Simulation summary

We ran N12 on the (010) surface of VMo3 [Immm] (4.4 Å film) and found that its work function is 4.2 eV. When Sr<sub>3</sub>Pd<sub>4</sub>Sb<sub>4</sub> [Immm] is calculated with DFT (r2SCAN), the lattice parameter a is 4.586 angstrom, the length of lattice vector b is 4.641 angstrom and the c-axis lattice parameter is 26.41 angstrom. When Ca2CuNiSi4 [Imm2] is calculated with SOGGA (remark: doubtful: it includes the strain energy of another functional's geometry), the formation energy from the elements is -0.5 eV per atom. We ran r2SCAN+rVV10 on an ultrathin sheet of Sn<sub>2</sub>InSbTe<sub>5</sub> [Cmc2<sub>1</sub>] (layer number N = 1) and found that its electron affinity (EA) is 4.1 eV. We ran MACE-MPA-0 (machine-learned potential) on the (100) surface of Rh2O3(II)-type Fe2O3 [Pbcn] (10.3 Å film) and found that its surface energy γ is 0.8 J/m^2. Experiment gives Fe2O3 (haematite, R-3c) a mean surface energy of 1.357 J/m² (surface free energy in vacuo). We ran DFT (r2SCAN) on Y2AsSb [P63/mmc] and found that its formation energy from the elements is -1.6 eV per atom. We ran DFT-PBEsol on ScTiPd<sub>6</sub> [P4/mmm] (remark: doubtful) and found that its electronic DOS in a window of about ±0.4 eV centered on the Fermi energy is 0.582 states/eV per atom. When the (100) face of MgPbSe<sub>2</sub> [C2/m] (10.1 Å slab) is calculated with hybrid DFT (HSE06), the calculated electronic band gap is 0.6 eV. We ran DFT (r2SCAN) on Cl substituting for Se (site 2 of 3) in Hf2Se3Te [Pm] (1 in 12) and found that its calculated width of the largest electronic gap close to E<sub>F</sub> is 0.276 eV and its calculated ε(lowest unoccupied) − ε(highest occupied) is 0.000 eV. When a neutral Sn-site vacancy (V<sub>Sn</sub>) in spinel SnGe<sub>2</sub>N<sub>4</sub> (pure-element reservoirs, 28-atom supercell) is calculated with DFT-PBEsol, the energy of formation is 7.5 eV. When FeNi<sub>3</sub>P<sub>2</sub> [C2/c] is calculated with DFT (r2SCAN), the shortest interatomic contact is 2.134 angstrom. We ran DFT (LDA) on Sb substituting for Ca in RbCaH2F [P4/mmm] (1 in 6) (remark: doubtful: it includes the strain energy of another functional's geometry) and found that its ΔE<sub>sub</sub> is 4.5 eV. We ran DFT (LDA) on the (101) face of Au<sub>8</sub>Al [I4/mmm] (7.2 Å slab) and found that its electronic DOS in a window of about ±0.2 eV centered on the Fermi energy is 0.347 states/eV per atom. When the (11-20) surface of Ti3TaAl2C2 [P3m1] (4.6 Å film) is calculated with DFT (r2SCAN), the average nearest-neighbor distance is 2.214 angstrom, the slab thickness between the outermost nuclei is 3.055 angstrom and the shortest interatomic contact is 2.006 angstrom. We ran DFT (LDA) on a (110) slab of VRu (t ≈ 8 Å, outermost Ru atoms replaced with Cu) and found that its calculated electronic band gap is 0.0 eV. We ran PET-OMat-S (machine-learned potential) on MgScZnIn [F-43m] and found that its mean atomic volume is 21 Å^3/atom. When ThNI [P4/nmm] is calculated with TASK (remark: doubtful), the harmonic average of the effective mass of holes over crystal directions is 1.071 m0. When a neutral Sn-site vacancy (V<sub>Sn</sub>) (site 1 of 3) in HfSn<sub>3</sub>S<sub>8</sub> [Pm] (pure-element reservoirs, 24-atom supercell) is calculated with MACE-MPA-0+D3(BJ) (machine-learned potential), the energy of formation is 4.2 eV. We ran DFT-PBEsol on LaNiCu<sub>2</sub> [R3m] (remark: without LO-TO splitting) and found that its top zone-centre optical mode is 252 1/cm. We ran HSE12s on the (110) face of ScAgZn<sub>2</sub> [Fm-3m] (13.5 Å slab) and found that its electronic DOS in a window of about ±0.2 eV centered on the Fermi energy is 0.291 states/eV per atom. When a Pb substitutional on Sb (Pb<sub>Sb</sub>) in a sheet of Sb<sub>2</sub>Te<sub>3</sub> (Pb doping level: 25%) is calculated with TASK, the work function is 5.1 eV. We ran DFT (r2SCAN) on the (101) face of Sc<sub>5</sub>Pd<sub>4</sub>Zn [P4/mmm] (9.6 Å slab) and found that its work function is 3.7 eV. We ran hybrid DFT (HSE06) on Er substituting for Ir in fcc Ir (1 in 27) (remark: doubtful) and found that its total magnetic moment per cell is 2.042 μ_B. When a Ga substitutional on Ge (Ga<sub>Ge</sub>) (site 5 of 5) in GeC [P3m1] (on 1 of 15 sublattice sites) is calculated with DFT-PBEsol, the ΔE<sub>sub</sub> is 1.1 eV. We ran PBEsol+DMFT on the (100) face of CoNi<sub>2</sub>Cu [I4/mmm] (3.5 Å slab) and found that its calculated electronic band gap is 0.0 eV. When an ultrathin sheet of 2H-WS<sub>2</sub> [P6<sub>3</sub>/mmc] (layer number N = 1) is calculated with r2SCAN+rVV10, the electron band mass is 0.30 m0. We ran DFT-PBEsol on Hf<sub>2</sub>CrN<sub>3</sub> [I4/mmm] and found that its isotropic aggregate V<sub>S</sub> is 3.591 km/s and its elastic Debye temperature θ<sub>D</sub> is 538.2 K. When Nb<sub>2</sub>Sn<sub>3</sub>Pb [Fdd2] is calculated with PET-MAD-S 1.6 (machine-learned potential), the mean atomic volume is 23 Å^3/atom. When Pb substituting for Mn (site 2 of 2) in CrMn3S6 [R-3] (1 in 9) is calculated with DFT (LDA) (remark: doubtful: it includes the strain energy of another functional's geometry), the ΔE<sub>sub</sub> is 1.9 eV. When W substituting for Ta in TaPd [P4/nmm] (1 in 16) is calculated with DFT (r2SCAN), the lattice parameter a is 3.289 angstrom, the c-axis lattice parameter is 6.039 angstrom, the mean distance between the dopant and its 14 nearest neighbours is 2.960 angstrom and the change in cell volume per atom is -0.376 %. We ran TM on Cu2ZnSnS4 [I-42m] and found that its calculated ε(lowest unoccupied) − ε(highest occupied) is 0.179 eV. When the (010) face of SrAgVTe<sub>3</sub> [P2<sub>1</sub>/m] (8.4 Å slab) is calculated with DFT-PBEsol, the surface energy γ is 0.6 J/m^2.